Ag₂LiScF₆ [Fm3̄m, No. 225], at 6 GPa | DFT (LDA) | electron effective mass: 0.43 electron masses
H₂TiTeO₆ [R3̄, No. 148] | mBJ | electron effective mass: 1.26 electron masses
LaYO3 [P3m1], +2.4% biaxial strain in the (0001) plane, other dimensions held | DFT-PBE | electron effective mass: 1.00 electron masses
Li₂TiWF₁₂ [R3̄m, No. 166], -3% biaxial strain in the (0001) plane | PBE+D3(BJ) (remark: doubtful) | electron effective mass: 6.44 electron masses
AlInO₃ [R3c, No. 161], -0.8% biaxial strain in the (0001) plane | AM05 | electron effective mass: 0.29 electron masses
MoTe2, sheet | DFT-PBEsol (remark: doubtful) | electron effective mass: 0.57 electron masses
ordered Cd₀.₅Zn₀.₅Te [R3m, No. 160], -3.6% biaxial strain in the (0001) plane | DFT-PBE | electron effective mass: 0.07 electron masses
ordered ScGa₀.₅Al₀.₅O₃ [R3, No. 146] | PBEsol+U | electron effective mass: 0.59 electron masses
Pb2ZrHfO6 [I4mm] | TPSS | electron effective mass: 0.32 electron masses
ordered Sn₀.₅Si₀.₂₅Ge₀.₂₅O₂ [Immm, No. 71], +2% biaxial strain in the (001) plane | DFT-r2SCAN | electron effective mass: 0.20 electron masses
ZnSnAl4O8 [C2/m] | DFT-PBE | electron effective mass: 0.61 electron masses
Pb4Sn2P2O13 [Imm2] | DFT-PBE | electron effective mass: 0.22 electron masses